Formula	Space group	Functional	Remark	Result
CaAu3Ge	P4/nmm	r²SCAN	-	width of hyperbolic range 0.00 eV; mean interband ε2 from 800 to 2500 nm 35
NiCrV₆	Cmmm, orthorhombic	r²SCAN	-	resistivity times mean free path along worst axis 14.4 ×10⁻¹⁶ Ω m²; spin polarisation of current -5 %
Fe₃Mo₃C	Fd-3m, cubic	r²SCAN	-	net moment 1.1 μB/atom
Ga₂InSr₂	C2/m, monoclinic	r²SCAN	-	states at the Fermi level 0.45 per eV per atom
USc₂Tl₃Se₆	C2/m, monoclinic	r²SCAN+rVV10	-	energy of formation -1.4 eV/atom
AlSr₂Ge	Amm2, orthorhombic	r²SCAN	-	interband ε2 (3 eV) 11; interband ε2 (5 eV) 5.8
AlIrCrV	F-43m, cubic	r²SCAN	-	mean Bader charge (V) 1.04 e; mean Bader charge (Cr) 0.18 e; mean Bader charge (Ir) -3.13 e; mean Bader charge (Al) 1.92 e
Sc2Cr4Al3C3	C2/c	r²SCAN	metallic, and in good metals electrons carry most of the heat	bulk over shear modulus 1.23; longitudinal sound speed 8.02 km/s; transverse sound speed 5.01 km/s; mean sound speed 5.52 km/s; Debye temperature 703 K; minimum lattice thermal conductivity 1.8 W/(m K)
Co₂O₅P	C2/c, monoclinic	r²SCAN+U	-	electrons per atom (filled shells, Co 3d) 7.0; band centre from the valence band top (filled shells, Co 3d) -3.67 eV; electrons per atom (filled shells, P 3p) 1.0; band centre from the valence band top (filled shells, P 3p) -5.94 eV; electrons per atom (filled shells, O 2p) 5.1; band centre from the valence band top (filled shells, O 2p) -3.60 eV
Pt₆MnSb	P4/mmm, tetragonal	r²SCAN	-	net moment 0.0 μB/atom
AuAg₂Mg₈	C2/m, monoclinic	r²SCAN	-	mean Bader charge (Mg) 1.40 e; mean Bader charge (Ag) -3.62 e; mean Bader charge (Au) -3.99 e
FeK₃Se₃	P2₁/c, monoclinic	r²SCAN+rVV10	-	mean Bader charge (K) 0.80 e; mean Bader charge (Fe) 1.01 e; mean Bader charge (Se) -1.14 e